Simulation summary

A surface Zn atom (bonded to 4 O; 1.2 Å below the adsorbate-free surface's top heavy atom) beside intact adsorbed iPrOH on hydroxylated wurtzite ZnO(0001) with a bridging OH density of 5.6 × 10¹⁴ cm⁻² (adsorbate coverage of 0.92 per nm²) was studied in PBEsol ΔSCF on r2SCAN+rVV10 geometries (remark: the slab has an unscreened polarization field; the slab's own field lowers the top's lines by roughly 0.2 eV against the substrate's; at best metastable, as a reacted form is lower; a bond of the surface opens), where its core-level Zn 2p3/2 binding-energy shift (relative to the substrate's own line) equals 0.10 eV.